DFT results

According to DFT-r2SCAN, GaRuNbO6 [P42nm, tetragonal] has a largest atomic moment of 1.11 μB, a magnetisation of 0.00 T and a lead of parallel spins over the best other order of -15 meV per magnetic atom. According to DFT-r2SCAN, LiMn2IrPt2 [P4/mmm, tetragonal] has a shear modulus of 75 GPa and a Young's modulus of 189 GPa.